We ran PBE0-D3(BJ) on r2SCAN+rVV10 geometries on one Cl2 molecule in compacted amorphous SiO₂ (remark: not checked against measurements; the glass is a bond-switching model; for the intact gas, which may also react with the glass; in some cells a lower path may be missing) and found that its barrier to permeation (highest point of the easiest path through the glass, relative to the free gas, median over 5 cells) is 3.30 eV and its barrier to diffusion (highest point of the easiest path through the glass, relative to the lowest site, median over 5 cells) is 2.98 eV.